DFT results

- bixbyite In2O3 (Ia-3), F on O's site next to interstitial F, charge +1, spin 1/2, about C1 symmetry: DD-PBE0 on HSE06 geometries sum of F atomic spin populations 0.03 electrons, sum of In atomic spin populations -0.03 electrons, sum of O atomic spin populations 1.00 electrons
- InGaZnO4 (P2/m), fluorine interstitial, row-ordered Ga/Zn, charge state 0, S = 1/2, approximate Cs symmetry: HSE06 hybrid DFT sum of F atomic spin populations 0.03 electrons, sum of Ga atomic spin populations -0.02 electrons, sum of In atomic spin populations 0.00 electrons, sum of O atomic spin populations 0.99 electrons, sum of Zn atomic spin populations 0.01 electrons